Computed values

monoclinic Pt1 Rh6 V2 [C2/m] was studied in r2SCAN, where its ε2^inter(0.5 eV) equals 197, its ε2^inter(0.75 eV) equals 121, its ε2^inter(1 eV) equals 81, its ε2^inter(1.25 eV) equals 76, its ε2^inter(1.5 eV) equals 69 and its ε2^inter(2 eV) equals 51.
Within HSE06, monoclinic As2 Ge1 O4 [P21/c] is found to have a theoretical bandgap energy of 3.98 eV.
orthorhombic Bi1 K2 Mo1 O8 P1 [Ibca] was studied in r2SCAN, where its mean net atomic charge of K from Bader analysis equals 0.89 e, its mean net atomic charge of Bi from Bader analysis equals 2.15 e, its mean net atomic charge of Mo from Bader analysis equals 2.69 e, its mean net atomic charge of P from Bader analysis equals 3.86 e and its mean net atomic charge of O from Bader analysis equals -1.31 e.
Within r2SCAN, trigonal Co1 Ge1 Mn1 [P3m1] is found to have an elastic stiffness constant C11 of 270 GPa, an elastic stiffness constant C12 of 125 GPa, an elastic stiffness constant C13 of 69.0 GPa, an elastic stiffness constant C33 of 169 GPa, an elastic stiffness constant C44 of 45.3 GPa and an elastic stiffness constant C14 of 3.6 GPa.
Within r2SCAN+rVV10, orthorhombic Nb1 Ni1 Te5 [Cmcm] (remark: metallic, and in good metals electrons carry most of the heat) is found to have a B/G of 2.07, a longitudinal sound velocity of 2.97 km/s, a transverse speed of sound of 1.61 km/s, a Debye-averaged speed of sound of 1.80 km/s, a Debye temperature of 179 K and a minimum lattice thermal conductivity κ_min of 0.39 W/(m·K).
Within HSE06, orthorhombic As1 Pr1 S1 [Pnma] (remark: 4f levels left out) is found to have a theoretical bandgap energy of 0.00 eV.
monoclinic C15H12O4 [P21] was studied in HSE06, where its theoretical bandgap energy equals 2.78 eV.
cubic Ag1 Cu7 [Fm-3m] was studied in r2SCAN, where its NN Cu–Ag separation equals 2.59 Å and its shortest Cu–Cu bond length equals 2.59 Å.